Q: What does transition-state theory with Eckart tunneling on PW6B95-D3(BJ)//ωB97X-D3(BJ) give for the gas-phase reaction Al(CH3)3 + Si(OH)(CH3)(OSiH3)2 → Al(OSi(CH3)(OSiH3)2)(CH3)2 + CH4 (second reactant: a molecular model of a silanol beside a methyl; surface modeled: a low-k organosilicate) (remark: not checked against measurements; overstated, as the saddle lies below the reactants)?
A: The log10 of the high-pressure-limit rate constant (cm³ molecule⁻¹ s⁻¹) at 100 °C is -11.9, the log10 of the high-pressure-limit rate constant (cm³ molecule⁻¹ s⁻¹) at 200 °C is -12.8, the log10 of the high-pressure-limit rate constant (cm³ molecule⁻¹ s⁻¹) at 300 °C is -13.4 and the log10 of the high-pressure-limit rate constant (cm³ molecule⁻¹ s⁻¹) at 400 °C is -13.8.

Q: What does r2SCAN ΔSCF on r2SCAN+rVV10 geometries give for a Ga atom (in C2H6Ga; bonded to 2 C, and to F of the surface) of reacted GaMe3 (split into C2H6Ga (on F) and CH3 (on Al)) on amorphous Al2O3 with 7.2 F per nm² (coverage 0.90 per nm²) (remark: not checked against measurements; one small patch, and a learned potential made the glass; the surface is metastable, as it has a lower form; other products may be lower)?
A: The Ga 2p3/2 binding energy minus that of Ga bonded to 3 C in gaseous trimethylgallium is 2.39 eV, the initial-state part of the Ga 2p3/2 shift (relative to Ga bonded to 3 C in gaseous GaMe3) is 2.84 eV and the final-state (screening) part of the Ga 2p3/2 shift (relative to Ga bonded to 3 C in gaseous GaMe3) is -0.45 eV.

Task: estimate the DD-r2SCAN result for the v_N defect in β-Si3N4 (ground-state structure at each charge state q) (remark: its two charges lie on unlike sites or axes; not checked against measurements).
Answer: acceptor level (0/-1) above Ev 3.70 eV, pressure coefficient of the (0/-1) transition level relative to the valence band maximum -6 meV/GPa and rate of change with pressure of EC − ET for the (0/-1) level 20 meV/GPa

Q: What does r2SCAN with HSE06 band edges give for the Sb_Al defect in YAl3N4 (Cm) (ordered compound, not a random alloy, Wyckoff site 2a, 4 × N at d_avg = 1.96 Å) (remark: a charge may not be stable)?
A: The zero-phonon transition energy for hole capture by the q = +1 defect is 1.88 eV, the relaxation energy E_rel (hole capture, initial charge +1) is 1.19 eV, the average vibrational quantum for hole capture by a center of charge +1 is 47 meV, the lower-bound estimate of the Huang–Rhys parameter S for hole trapping in charge state +1 is 25.3, the classical activation barrier to radiationless hole capture at a centre of charge +1 is 0.10 eV and the full width at half maximum of the emission band at 300 K for hole capture at charge +1 is 0.65 eV.

Q: What does ωB97M-V//ωB97X-D3(BJ) give for the gas-phase dissociation RhOI2⁺ (rearranged) → RhI2⁺ (rearranged) + O (remark: not checked against measurements; unsure, as CCSD(T) disagrees)?
A: The reaction energy for dissociation at 0 K is 2.77 eV.

Task: estimate the DFT-PBEsol result for In at the coincidence interface of Cu(111) with Ta-terminated rock-salt TaN(111) (one solute atom per 0.72 nm², matched at 13:9 surface cells, rotated by 13.9°, TaN strained by -2.3% and -2.3%) (remark: the same calculation in r2SCAN missed its lab check; an idealized interface, with no sites tried inside the TaN; the partner has distorted; the conductor would break within itself first).
Answer: Rice-Wang strengthening energy per solute atom (positive = strengthening, negative = embrittling), solute remaining on the Cu surface -0.90 eV

Task: estimate the BEEF-vdW on rescaled rev-vdW-DF2 geometries result for Ru in place of one Si atom 0.4 Å below the Si-terminated NbSi2(10-12) surface (remark: the same calculation in rev-vdW-DF2 missed its lab check on pure metals).
Answer: substitution energy of Ru for Si relative to bulk Ru and bulk Si 1.33 eV and E_segr from a like site at 4.1 Å depth to this site (negative if exothermic) -0.51 eV

Q: What does LAK on r2SCAN geometries give for an In atom (bonded to 5 O; 2.52 Å from the defect) at interstitial H (charge -1; as a hydroxyl; nearest metals Zn at 2.3 Å, Ga at 2.5 Å, In at 2.5 Å, Zn at 2.7 Å and Ga at 2.8 Å) in non-crystalline In–Ga–Zn oxide with [In]:[Ga]:[Zn] = 4:1:1 (remark: such values missed their lab check, which had only other elements; a learned potential made the glass; it may ionize in a larger cell; metals trap two of the electrons, and in HSE06 such forms are almost never as stable as charge +1)?
A: The indium-115 quadrupolar coupling C_Q is -186 MHz.

Q: What does r2SCAN+rVV10//rev-vdW-DF2 give for the reaction Si(CH3)(OC(CF3)(CHC(CF3)(O)))* → SiOC(CF3)(CHC(CF3)(O))* + CH3* on Ru(0001) (remark: not checked against measurements)?
A: The ΔE_rxn (species adsorbed separately) is 0.26 eV.

Q: What does RPBE//rev-vdW-DF2 give for Rh(acac)2 adsorbed on Al/Rh-terminated RhAl(110) (acac: acetylacetonate) (remark: the same calculation in rev-vdW-DF2 missed its lab check)?
A: The formation energy taking Rh(s), CH4(g), H2O(g) and H2(g) as the reference states is 13.99 eV.

Q: What does DFT-r2SCAN give for an In atom (bonded to 5 O; 3.63 Å from the defect) at an O vacancy holding one H (charge -1; as H on metal; the missing O was bonded to 1 In and 2 Ga; nearest metals Ga at 1.6 Å, In at 1.6 Å, Ga at 2.2 Å, In at 3.1 Å and Ga at 3.6 Å) in amorphous InGaZnO4 cooled from the melt at 3 K/ps (remark: not checked against measurements; a learned potential made the glass; metals trap two of the electrons, and in HSE06 such forms are almost never as stable as charge +1; without the cell's charged background, about 0.2 eV higher per unit of positive charge; with the core hole its sign may differ)?
A: The initial-state In 1s binding energy relative to the average for indium in the defect-free film is -0.02 eV and the ΔEB(In 1s, initial state) with respect to the same site in the defect-free cell is 0.06 eV.

Task: estimate the rev-vdW-DF2 result for CHCHCCH on Al-terminated θ-CuAl2(001).
Answer: adsorbate net charge from Bader charge analysis -2.48 e, ΔΦ upon adsorption (1 adsorbate per 1.46 nm²) -0.01 eV and highest adsorbate normal-mode frequency (harmonic approximation) 3009 cm⁻¹

Q: What does RPBE//rev-vdW-DF2 give for SiHCH3(ads) → CH3(ads) + SiH(ads) on Mo(110)?
A: The activation energy (Ea) relative to the adsorbed reactant state is 1.27 eV.

Q: What does r2SCAN with HSE06 band edges give for the N_i defect in Cu2O (Pn-3m) (chemical potentials referenced to the elemental phases) (remark: a lower state may be missing; not checked against measurements)?
A: The midgap formation energy is 3.19 eV and the energetically most favorable charge state, Fermi level halfway between VBM and CBM is 0.00 e.

Task: estimate the DFT (LDA) result for ZrO2 in its polar orthorhombic Pca2₁ form with Ge replacing 12.5% of the cations, the dopants placed on neighbouring sites (free of stress, Zr28Ge4O64 per cell, coherent 180° polarization switching through the tetragonal (t) phase) (remark: the same calculation in r2SCAN+rVV10 missed its lab check; real films switch at far lower fields).
Answer: ideal coercive field from the steepest point of the switching energy profile, forward 9.0 MV/cm and intrinsic Ec from the steepest slope of the path (backward) 23.9 MV/cm

Task: estimate the HSE06 on r2SCAN geometries result for the O atom (of those within 4 Å) whose 1s level changes most at interstitial H (charge -1) in non-crystalline In–Ga–Zn oxide with [In]:[Ga]:[Zn] = 3:1:1 (remark: such values missed their lab check; a learned potential made the glass; most sites include a lasting rearrangement of the glass; most sites probably have a lower form).
Answer: mean abs(C_Q) of ¹⁷O over 16 sites 3.95 MHz, lower end of the range of ¹⁷O C_Q magnitudes across 16 sites 1.97 MHz, maximum absolute nuclear quadrupole coupling constant C_Q of oxygen-17 among 16 sites 5.32 MHz and standard deviation (1σ) of the magnitude of the ¹⁷O quadrupolar coupling constant C_Q over 16 sites 1.10 MHz